Calculated properties

Calculations on Hg substituting for Cu in SrYCuSeTe2 (Cmcm) (1 in 6) with DFT (PBEsol) yield a substitution energy of 1.12 eV.

With r2SCAN+D3(BJ)-ATM, we obtain for Si substituting for Ag in Ti2Ag (I4/mmm) (1 in 9) a substitution energy of -0.66 eV.

Calculations on a lithium substitutional on calcium in CaCu₂O₃ (Pmmn, No. 59) (1 in every 8 substituted) with PET-OMat-S (machine-learned potential) yield a substitution energy of 2.78 eV.

Calculations on a lanthanum substitutional on barium (site 2 of 2) in BaGaGe (P6₃/mmc, No. 194) (1 in every 12 substituted) with PET-MAD-S 1.6 (machine-learned potential) yield a substitution energy of -0.37 eV.

With DFT (r2SCAN), we obtain for a vanadium substitutional on tantalum (site 1 of 2) in ordered TaW₀.₅Mo₀.₅S₄ (P3m1, No. 156) (1 in every 6 substituted) (remark: doubtful: it includes the strain energy of another functional's geometry) a substitution energy of 0.12 eV.

With hybrid DFT (HSE06), we obtain for Mg substituting for Al (site 1 of 3) in GaAl5As4Sb2 (P2) (1 in 10) a substitution energy of 0.85 eV.

With DFT (LDA), we obtain for a gold substitutional on zinc in Mg₂O₄SnZn (Pmm2, No. 25) (1 in every 4 substituted) (remark: doubtful: it includes the strain energy of another functional's geometry) a substitution energy of 2.11 eV.

Calculations on Nb substituting for Ta in TaPt2Ni (Pmmn) (1 in 8) with DFT (PBEsol) yield a substitution energy of 0.19 eV.

Calculations on a molybdenum substitutional on tantalum (site 5 of 7) in C₄Ta₇W (Pm, No. 6) (1 in every 14 substituted) with DFT (r2SCAN) yield a substitution energy of 0.96 eV.

Calculations on P substituting for N (site 6 of 6) in YTa3N6 (P21/m) (1 in 24) with DFT (PBEsol) yield a substitution energy of 3.55 eV.

Calculations on a nitrogen substitutional on oxygen (next to 1 Mo) in VMoO₅ (vanadyl molybdate) (Cm, No. 8) (1 in every 20 substituted) with DFT (r2SCAN) yield a substitution energy of 3.09 eV.

Calculations on Mo substituting for Si (site 3 of 3) in 6H-SiC (P63mc) (1 in 24) with DFT (PBEsol) (remark: doubtful: the cell isn't fully relaxed) yield a substitution energy of 4.28 eV.

Calculations on a germanium substitutional on boron in BIn₃N₄ (P-43m, No. 215) (1 in every 8 substituted) with DFT (LDA) (remark: doubtful: it includes the strain energy of another functional's geometry) yield a substitution energy of 0.43 eV.

Calculations on an oxygen substitutional on sulfur in Cu₂ZnSnS₄ (copper zinc tin sulphide) (I-4, No. 82) (1 in every 16 substituted) with DFT (PBEsol) yield a substitution energy of -0.48 eV.

With rev-vdW-DF2, we obtain for a zinc substitutional on gallium (site 3 of 6) in Ga₆S₃Se₂Te (P3m1, No. 156) (1 in every 18 substituted) a substitution energy of 0.44 eV.

Calculations on a silver substitutional on magnesium (next to 8 Mg and 6 Zn) in Mg₄Zn₃ (R-3, No. 148) (1 in every 16 substituted) with DFT (r2SCAN) yield a substitution energy of -0.57 eV.

With PET-OMAD-S (machine-learned potential), we obtain for a silicon substitutional on carbon (site 3 of 3) in C₃NbTaW₂ (R3m, No. 160) (1 in every 12 substituted) a substitution energy of 2.86 eV.

With MS-PBEl, we obtain for Ga substituting for Al (site 4 of 5) in Pt3NiAl5 (P3m1) (1 in 20) (remark: doubtful: it includes the strain energy of another functional's geometry) a substitution energy of 0.46 eV.

With SCAN, we obtain for a vanadium substitutional on selenium in Li₄O₅Se (C2/c, No. 15) (1 in every 4 substituted) (remark: doubtful: it includes the strain energy of another functional's geometry) a substitution energy of -4.62 eV.

Calculations on a tellurium substitutional on germanium in pyrochlore indium digermanate (1 in every 8 substituted) with r2SCAN+rVV10 (remark: doubtful: it includes the strain energy of another functional's geometry) yield a substitution energy of 3.81 eV.

With DFT (PBEsol), we obtain for Te substituting for P in BaMg2P2 (I4/mmm) (1 in 18) (remark: doubtful) a substitution energy of 0.13 eV.

Calculations on Br substituting for Te in ScTeS (Cmcm) (1 in 12) with PET-OMat-S (machine-learned potential) yield a substitution energy of -1.23 eV.

With DFT (PBEsol), we obtain for an indium substitutional on scandium (next to 3 C) in C₃OSc₈ (R-3m, No. 166) (1 in every 16 substituted) a substitution energy of 1.46 eV.

With DFT (r2SCAN), we obtain for a zirconium substitutional on scandium in Ga₂LaSc₂ (I4/mmm, No. 139) (1 in every 10 substituted) a substitution energy of 0.36 eV.

Calculations on a silicon substitutional on aluminum (site 4 of 7) in AgAl₇Pt₅Ru₂ (Cm, No. 8) (1 in every 21 substituted) with DFT (r2SCAN) yield a substitution energy of 0.04 eV.

Calculations on a zirconium substitutional on niobium in NbGe₂ (niobium digermanide) (P3₂12, No. 153) (1 in every 9 substituted) with DFT (PBEsol) yield a substitution energy of -0.60 eV.

With r2SCAN+SOC, we obtain for Pd substituting for Pt (site 2 of 2) in NbPt3 (Pmmn) (1 in 24) (remark: doubtful: it includes the strain energy of another functional's geometry) a substitution energy of 0.24 eV.

With DFT (PBEsol), we obtain for Cd substituting for Sn (8-fold site) in YMn6Ga2Sn4 (P6/mmm) (1 in 12) a substitution energy of 1.31 eV.

With DFT (r2SCAN), we obtain for O substituting for S in Pt2SSe (P-4m2) (1 in 8) a substitution energy of 0.89 eV.

Calculations on an antimony substitutional on selenium (next to 3 Cd and 1 Mg) in ordered Mg₀.₁₂₅Cd₀.₇₅Zn₀.₁₂₅Se (P-42m, No. 111) (1 in every 16 substituted) with DFT (LDA) (remark: doubtful: it includes the strain energy of another functional's geometry) yield a substitution energy of 2.25 eV.

Calculations on H substituting for O (site 1 of 4) in La3GaO6 (Cmc21) (1 in 24) with DFT (PBEsol) yield a substitution energy of 5.11 eV.

Calculations on a chlorine substitutional on oxygen in HfOZr₃ (R-3m, No. 166) (1 in every 7 substituted) with DFT (PBEsol) yield a substitution energy of 4.36 eV.